First-principles data

crystal	case	method	remark	result
clean (100)-oriented TiN surface	reaction [C6H6N]* + Zr(NMe2)4 → NMe2* + [C6H6N]Zr(NMe2)3* (Zr(NMe2)4 = tetrakis(dimethylamido)zirconium) at a full inhibitor layer of aniline (bound by aniline → C6H6N* + ½ H2; 4.5 per nm²), less one molecule per cell,, surface cell area 1.78 nm², p = 10 Pa	transition-state theory on optB88-vdW//r2SCAN+rVV10	not checked against measurements; a product has no bond to the surface, and might desorb; an unconfirmed saddle; other bonds change too; with estimated vibrations	base-10 logarithm of the reverse rate coefficient in s⁻¹ at 250 °C 4.8
bare W(110)	reaction MoCl5 → MoCl4* + Cl* at a full inhibitor layer of isopropanol (bound by iPrOH → C3H7O* + ½ H2; 4.0 per nm²), less one molecule per cell,, 1.48 nm² cell, gas at 10 Pa	transition-state theory on rev-vdW-DF2//r2SCAN+rVV10	not checked against measurements; from a constrained structure, not a true saddle; its electronic state is in doubt; other bonds change too; the inhibitors move aside, over an unknown barrier; with estimated vibrations	base-10 logarithm of the reverse rate coefficient in s⁻¹ at 400 °C 11.1